Task: estimate the DD-PBE0 on HSE06 geometries result for the point defect Lu<sub>Hf</sub> in monoclinic HfO<sub>2</sub> (space group P2<sub>1</sub>/c) (charge +1, spin 1, about C1 symmetry, nucleus: O with 3 Hf at 2.05 to 2.15 Å, 2.66 Å from the atom with the most spin) (remark: a lower, rearranged state exists).
Answer: isotropic hyperfine interaction with the oxygen-17 nucleus -5.13 MHz, anisotropic part b of the ¹⁷O hyperfine interaction (A∥ = a<sub>iso</sub> + 2b) -5.90 MHz and local spin population from Voronoi analysis 0.070 electrons

Task: estimate the ωB97X-D3(BJ) result for gaseous Cr(C2H4)(CO)5⁺ (doublet, cation of: pentacarbonyl(ethylene)chromium).
Answer: shortest center-to-ligand Cr-C distance 1.939 Å, maximum centre-to-ligand Cr–C distance 2.321 Å, smallest C–Cr–C bond angle 88 °, max. bond angle C-Cr-C 180 °, smallest C-Cr-C2H4 angle 90 degrees and largest C-Cr-C2H4 angle 180 degrees

Task: estimate the rev-vdW-DF2 result for the band of the Ir-C stretch of CH2 bonded to C and Ir (one mode per cell) at the reacting site after the step Ru(EtCp)2 → C14H17Ru* + H* (Ru(EtCp)2 dissociates at a C-H bond of an ethyl's CH3) on Ir(111) with 0.25 ML of O in fcc hollows, (2×2) (1.0 nm² surface cell) (remark: the product may have lower forms).
Answer: average bond length for the stretching mode 2.130 Å

Q: What does HSE06 on r2SCAN+rVV10 geometries give for Mg-doped polar orthorhombic HfO<sub>2</sub> (Pca2₁) with Mg on 6.25% of cation sites and charge-compensating vacancies on 3.12% of O sites (film orientation (111), biaxial strain 0%, one Hf<sub>30</sub>Mg<sub>2</sub>O<sub>62</sub> SQS, switching path: uniform, via Pbcm, oxygen through the cation planes)?
A: The calculated band gap (at the transition state) is 5.0 eV.

Task: estimate the r2SCAN + T-matrix and Boltzmann transport result for the point defect Au<sub>Al</sub> in w-AlN (defect conc. 1E20/cm³, zero charge, 2 unpaired e⁻, directional avg.) (remark: this method missed its lab check; leaves out scattering by the defect's spin or reorientation; rough, as its electronic state depends on the k-points).
Answer: phonon thermal conductivity k<sub>ph</sub> at 300 K for a Casimir length of 20 nm 27.5 W/m·K, phonon thermal conductivity k<sub>ph</sub> at 300 K for a Casimir length of 100 nm 53.5 W/m·K and phonon thermal conductivity k<sub>ph</sub> at 300 K for a Casimir length of 1000 nm 75.0 W/m·K

Task: estimate the RPBE//rev-vdW-DF2 result for the reaction Si2H6* + Cl* → SiH3SiH2* + HCl* on Si-terminated PtSi(011) (axes b < a < c) precovered with 6.3 Cl per nm² (supercell area of 1.58 nm²) (remark: the barrier may be too high, as the path starts above the reactants' lowest state; the surface itself rearranges; the layer rearranges into a higher form than its reference, and a lower one may exist; the clean surface's value is doubtful).
Answer: transition-state destabilization relative to the clean surface, both energies referenced to the gas (positive = less stable) 3.02 eV

Q: What does HISS give for the point defect Au<sub>In</sub> in c-In<sub>2</sub>O<sub>3</sub> (6-fold O-coordinated In site, mean distance 2.19 Å, total magnetic moment 1 μB for q = +1 and 0 μB for q = 0, metastable configuration for q = +1) (remark: one charge is never the lowest (negative U); the host also self-traps holes; such barriers missed their lab check, and real ones can be far lower)?
A: The classical hole capture barrier at charge 0 from the configuration coordinate diagram is 0.04 eV and the activation barrier for capture of a hole at charge 0, Marcus model is 0.01 eV.

Task: estimate the DD-RSH-CAM result for the point defect H<sub>As</sub> in ordered AlSb<sub>0.75</sub>As<sub>0.25</sub> (space group P-43m) (ordered phase of the alloy).
Answer: highest thermodynamically stable charge state 2 e and lowest stable defect charge state -2 e

Task: estimate the LAK on r2SCAN geometries result for an O atom (bonded to 4 In; 2.61 Å from the defect) at interstitial H (charge +1; as a hydroxyl; nearest metals Zn at 2.4 Å, In at 2.6 Å, Zn at 2.7 Å, In at 2.7 Å and In at 2.8 Å) in amorphous indium-zinc oxide (5:1 In:Zn) (remark: such values missed their lab check; a learned potential made the glass).
Answer: ¹⁷O quadrupolar coupling constant C_Q 3.38 MHz

Q: What does r2SCAN+rVV10 give for Re on Sb's site in stibnite Sb2S3 (space group Pnma) (on the 4c site with 6 S neighbours at a mean 2.84 Å) (remark: this charge state isn't settled)?
A: The nearest-neighbour distance d<sub>NN</sub> of Re (neighbour: S), charge -2 is 2.37 Å, the rhenium displacement from the lattice site in the -2 charge state is 0.11 Å, the nearest-neighbour distance d<sub>NN</sub> of Re (neighbour: S), charge -3 is 2.35 Å and the rhenium displacement from the lattice site in the -3 charge state is 0.11 Å.

Q: What does r²SCAN give for the point defect Sr<sub>Al</sub> in ordered Ga<sub>0.125</sub>Al<sub>0.875</sub>N (space group Cm) (chemically ordered alloy, 2a site, 4 N neighbors, mean bond length 1.90 Å)?
A: The number of unpaired electrons in the 0 charge state is 1 and the number of unpaired electrons in the -1 charge state is 0.0.

Q: What does HSE06 on r2SCAN geometries give for an extra Ni atom in amorphous SiBCN with 8% H (charge -1, Fermi level at mid-gap, mean over cells' lowest sites) (remark: not checked against measurements; the glass is a bond-switching model; the guest binds to a flaw of the glass in some cells; the glass settled further in some cells)?
A: The solution energy relative to an isolated Ni atom is -2.51 eV.

Q: What does r2SCAN+rVV10 give for the etch step (*O)2SiF2 + CF3(g) → (*O)SiF2(CF3) + *O• (CF3• breaking the Si-O back bond, from the Si side; once the site has reacted with 1 HF) on α-cristobalite SiO<sub>2</sub>(101) surface with a coverage of 4.9 F/nm² (cell area 1.63 nm²)?
A: The zero-point energy correction to the barrier relative to the adsorbed reactant is -0.05 eV, the vibrational zero-point correction to the saddle-point energy relative to the infinitely separated reactants is -0.04 eV, the vibrational zero-point correction to ΔE<sub>ads</sub> of the unreacted molecule is 0.01 eV and the ZPE(product) − ZPE(separated reactants) is -0.01 eV.

Task: estimate the GGA-PBEsol result for perovskite BaTiO<sub>3</sub>:Ce (1 Ce_Ti per 8 f.u.) (space group R3m, zero stress, pseudocubic axes with a ≤ b ≤ c) (remark: not checked against measurements).
Answer: unit-cell edge length a 4.059 Å, b lattice parameter 4.059 Å, c 4.059 Å, cell volume per formula unit 66.86 Å3, mean octahedron–anion–octahedron bond angle 170.6 ° and maximum deviation of the cell angles from 90° 0.2 °

Q: What does r2SCAN + Kubo-Greenwood on PBEsol geometries give for Si randomly substituted for Al in RuAl (space group Pm-3m) (6.1 defects per 100 lattice sites, i.e. 12% of the Al sublattice, static lattice, directionally averaged)?
A: The residual (zero-temperature) resistivity is 2.9 micro-ohm cm and the concentration-normalised residual resistivity of the defects is 0.47 μΩ cm per % of sites.

Task: estimate the PBEsol on r2SCAN geometries result for an extra Ni atom in phosphosilicate glass with one P to eight Si (total charge +1, E<sub>F</sub> halfway between the band edges, sample mean over cells with the metal at each cell's lowest-energy site) (remark: not checked against measurements; the glass is a bond-switching model).
Answer: solution energy referenced to bulk Ni 2.54 eV and solution energy relative to an isolated Ni atom -2.92 eV

Task: estimate the binary-encounter-Bethe (BEB) theory on G0W0 levels//ωB97X-D3(BJ) result for gaseous Al(OAc)3 (name: tris(acetato)aluminium) (remark: not checked against measurements).
Answer: total ionization cross section at an incident electron energy of 12 eV 0.133 Å², total ionization cross section at an incident electron energy of 15 eV 1.74 Å², total ionization cross section at an incident electron energy of 20 eV 6.56 Å², total ionization cross section at an incident electron energy of 30 eV 14.7 Å², total ionization cross section at an incident electron energy of 50 eV 22.4 Å² and total ionization cross section at an incident electron energy of 70 eV 24.8 Å²

Q: What does ωB97M-V/SMD//B3LYP-D4 give for the aqueous cleavage of the Al-N bond of Al(NH2)2(NH3)-NHAl(NH2)2(NH3) (a cluster model of AlN) by H3PO4 (3 further explicit waters, etchant at 1 mol/L, a path on which the metal first binds the new group) (remark: this method missed its lab check; the metal has fewer neighbors than in many solids, so may react far more easily than its film; the metal may hold too few waters; ωB97M-V's barriers on metals are below measured ones; forms with a further bridge, which can be much lower, were left out)?
A: The Gibbs energy of activation at 25 °C taken as the largest increase from the reactants or any preceding minimum is 58.8 kJ mol⁻¹ and the lg(k/s⁻¹) per bond from Eyring theory at 25 °C and c(etchant) = 1 mol/L is 2.5.

Q: What does ωB97M-V//ωB97X-D3(BJ) give for gaseous Cr(CO)5(OH2)⁻ (in loosely held pieces, anion of: aquapentacarbonylchromium)?
A: The ground state multiplicity M is 2.

Q: What does r2SCAN on r2SCAN+rVV10 geometries give for an F atom (bonded to 3 Ta of the surface; one of 2 alike) of reacted MoF6 (split into F4Mo (on Ta) and 2 × F (on Ta)) on clean Ta(110) (adsorbate coverage of 0.81 per nm²) (remark: other products may be lower)?
A: The F Bader charge (ground state) is -0.77 e, the F Bader charge (core-hole state, incl. hole charge) is -0.09 e and the number of electrons gained by the adsorbate on core-hole formation from Bader analysis, which overestimates the charge transfer is 0.37.

Task: estimate the rev-vdW-DF2 on r2SCAN+rVV10 geometries result for the reaction Si-C + H2S → Si-SH + H-C of one molecule with one Si-C bond in hydrogenated amorphous silicon carbide (SiC:H) with 42% H (modelled as Si40C44H60) (at one 1.88 Å bond picked as typical, with the attacked Si bonded to 4 C, and the leaving C to 2 H and 2 Si at angles of 107°, 108° and 111° to the bond) (remark: the same calculation in r2SCAN+rVV10 missed its lab check on reaction energies; the glass is a bond-switching model).
Answer: reaction energy relative to the gas-phase molecule and the pristine glass (negative = exothermic) 1.62 eV

Q: What does r²SCAN give for an O atom (bonded to 3 Ga; 2.53 Å from the defect) at an O vacancy with one H 2.5 Å away (charge -1; as H on metal; the missing O was bonded to 3 Ga; the metals nearest to the vacant site are Ga at 1.1 Å, Ga at 1.6 Å, Ga at 2.5 Å, Ga at 3.1 Å and Ga at 3.4 Å) in Ga<sub>2</sub>O<sub>3</sub> with an amorphous structure (remark: not checked against measurements; a learned potential made the glass; metals trap two of the electrons; without the cell's charged background, about 0.2 eV higher per unit of positive charge; with the core hole its sign may differ)?
A: The initial-state oxygen 1s core-electron binding energy minus its mean value in the film without defects is -0.63 eV and the O 1s BE shift (initial state only, same atom, defective minus pristine) is -0.76 eV.

Q: What does RPBE on r2SCAN geometries give for K on Mo's site in Mo3Al (space group Pm-3n) (remark: not checked against measurements)?
A: The solution energy of K relative to bulk K and bulk Mo is 7.10 eV.

Q: What does r²SCAN give for substitutional Be on the Ta site in amorphous Ni<sub>50</sub>Ta<sub>50</sub> (mean value over the sites sampled) (remark: not checked against measurements; a learned potential made the glass; only 2 sites gave a value; sites were chosen for an easy hop of the host's atom)?
A: The vacancy-mediated migration barrier into an adjacent Ta vacancy is 0.46 eV.

Task: estimate the HSE06 on r2SCAN geometries result for an O atom (bonded to 2 In and 2 Ga at 1.84 to 2.43 Å) in amorphous indium-gallium oxide (2:1 In:Ga) (defect-free quenched configuration #4) (remark: such values missed their lab check; a learned potential made the glass).
Answer: ¹⁷O quadrupolar coupling constant C_Q 2.99 MHz

Q: What does G0W0@ωB97X-D3(BJ)//ωB97X-D3(BJ) give for gaseous GaCl2(OCH2CF3) (name: dichloro(2,2,2-trifluoroethoxo)gallium) (remark: not checked against measurements)?
A: The negative of the energy of occupied level 14 relative to vacuum, counted from the highest, degenerate levels grouped is 17.7 eV, the negative of the energy of occupied level 15 relative to vacuum, counted from the highest, degenerate levels grouped is 17.9 eV, the negative of the energy of occupied level 16 relative to vacuum, counted from the highest, degenerate levels grouped is 19.8 eV, the negative of the energy of occupied level 17 relative to vacuum, counted from the highest, degenerate levels grouped is 21.0 eV, the negative of the energy of occupied level 18 relative to vacuum, counted from the highest, degenerate levels grouped is 22.9 eV and the negative of the energy of occupied level 19 relative to vacuum, counted from the highest, degenerate levels grouped is 25.0 eV.

Task: estimate the r²SCAN result for O<sub>i</sub>–B<sub>Si</sub> in zinc-blende Si<sub>0.5</sub>Ge<sub>0.5</sub> (space group F-43m) (an ordered alloy, charge -1, C1 but nearly Cs symmetry, atom: the defect's B, with 4 Ge as neighbours) (remark: the structure may be metastable in r2SCAN).
Answer: maximum eigenvalue of the atom's 3×3 on-site Hessian block (all other atoms frozen) 13.4 eV/Å², middle eigenvalue of the on-site force-constant matrix with all other atoms held fixed 11.1 eV/Å² and minimum principal value of the onsite force-constant tensor Φ<sub>ii</sub> (all other atoms clamped) 11.1 eV/Å²

Q: What does r2SCAN on r2SCAN+rVV10 geometries give for a vacuum-separated Hf<sub>0.5</sub>Zr<sub>0.5</sub>O<sub>2</sub> (111) slab containing 6 cation planes and constructed from the non-centrosymmetric orthorhombic structure (space group Pca2_1) (polar axis c, Hf and Zr in alternate planes, with 1 × (OH⁻ added on the positive face and H⁺ added on the negative face), doped with 1 La for Hf and 1 interstitial H per 45 Å² cell, dopants in the outermost cation layer at the polarization's negative face) (remark: not checked against measurements; sensitive to the arrangement of H)?
A: The doping-induced shift of the vacuum level at the positive polar face relative to that at the negative polar face is 1.01 eV.

Task: estimate the HISS result for nitrogen vacancy near the Si<sub>3</sub>N<sub>4</sub>/Si(111) interface (site in the amorphous Si<sub>3</sub>N<sub>4</sub> film, 5.4 Å off interface 1, CN = 3 (Si)) (remark: one site in one model; the defect moves or rebonds away from this site; the same calculation in HSE06 missed its lab check).
Answer: U_eff = E(q+1) + E(q−1) − 2E(q) at q = 0 -1.32 eV

Q: What does r2SCAN+rVV10 give for the band of the antisymmetric Si-C stretch of CH3 bonded to Si (mixed with the rock of CH3 bonded to Si; N-Si stretch of Si bonded to three C and N; the higher in wavenumber of 2 such; one mode per cell) at the reacting site after the step SiMe3Cl → SiMe3* + Cl* on bare TiN(100) (1.2 nm² cell) (remark: such values missed their lab check in r2SCAN+rVV10; the product may have lower forms)?
A: The harmonic frequency ω is 738 cm-1.

Q: What does r2SCAN molecular dynamics give for a primary Te recoil in Sb<sub>2</sub>Te<sub>3</sub> (tetradymite structure, PKA bonded to 6 Sb, 140-atom supercell at 0 K, r2SCAN+rVV10 lattice constants, recoil direction [0.61 -1 0.39 -0.08], 37° off the nearest bond direction, impact parameter 1.6 Å to the Te atom 4.0 Å ahead, single trajectory at a PKA energy of 20.6 eV)?
A: The potential energy relative to the perfect crystal at 7.03 fs is 0.32 eV, the potential energy relative to the perfect crystal at 11.11 fs is 0.84 eV, the potential energy relative to the perfect crystal at 17.35 fs is 2.18 eV, the potential energy relative to the perfect crystal at 23.87 fs is 4.22 eV, the potential energy relative to the perfect crystal at 35.93 fs is 6.98 eV and the potential energy relative to the perfect crystal at 52.87 fs is 7.85 eV.

Q: What does r²SCAN give for an O atom (bonded to 2 In and 3 Zn; 3.53 Å from the defect) at interstitial H (charge +1; as a hydroxyl; nearest metals Zn at 2.3 Å, Zn at 2.4 Å, Zn at 2.5 Å, Zn at 2.6 Å and Zn at 3.1 Å) in amorphous indium-zinc oxide (1:5 In:Zn) (remark: such values missed their lab check; a learned potential made the glass; the sign means little, as η is near 1)?
A: The ¹⁷O quadrupolar coupling constant C_Q is 1.16 MHz and the quadrupole asymmetry parameter η is 0.92.